Calculated properties

When thermal ALD growth of Rh on the Rh(111) surface with (η5-C5H5)Rh(η4-C4H6), O$_{2}$ and NH$_{3}$ pulsed in that order (doses: 10 Pa for 2 s then 100 Pa for 10 s then 100 Pa for 10 s, with 5 s purges) is calculated with a mean-field microkinetic model on RPBE//rev-vdW-DF2 (worse than guessing on published processes) (remark: this model missed its lab check; the precursor already loosens a ligand as it lands; the model has no sink for the precursor's carbon, so any that stays limits growth), the minimum ALD-window substrate temperature (50–400 °C scanned) is 225 °C. We ran a mean-field microkinetic model on rev-vdW-DF2 (worse than guessing on published processes) on non-plasma ALD of ruthenium on (0001)-oriented ruthenium with HCOOH dosed after each Ru(C$_{6}$H$_{6}$)(tmm) pulse (doses: 10 Pa for 2 s then 100 Pa for 10 s, with 5 s purges, tmm: trimethylenemethane) (remark: this model missed its lab check; the model has no sink for the precursor's carbon, so any that stays limits growth; rests on which adsorbates are assumed to crowd each other; the precursor may go on decomposing, so the real window may end far lower; the film may be impure) and found that its minimum ALD-window substrate temperature (50–400 °C scanned) is 375 °C.